Calculated properties

| crystal | symmetry | system | expt. | functional | result |
|---|---|---|---|---|---|
| CuBe2BS4 | Pmn21 | - | - | DFT-r2SCAN | mean atomic volume 14.3 A^3/atom |
| Cr5Si3 | I4/mcm | no spin | Cr5Si3 (I4/mcm): density 5.9 g/cm³ (X-ray) | DFT-r2SCAN | D_calc 6.21 g/cm3; cohesive energy 4.06 eV/atom; Fermi-level density of states 0.825 per eV per atom |
| rhombohedral ScHfVAl3 | #160 | - | - | DFT-r2SCAN | mean atomic volume 17.7 A^3/atom |
| orthorhombic ordered Hg0.5Zn0.5Cl2 | #23 | - | - | r²SCAN+rVV10 | net magnetization 0.00 Bohr magnetons per atom |